When NbWTi2O8 in Imm2 (+2% uniaxial strain along [010]) is calculated with DFT-PBE, the longest center-to-vertex distance in the Ti coordination polyhedron is 2.076 angstrom and the average strain perpendicular to the loading direction is -0.362 %.

When CdZn2SeTe2 in Cm is calculated with Stillinger-Weber (force field), the cell volume per atom is 28.1 Å^3/atom.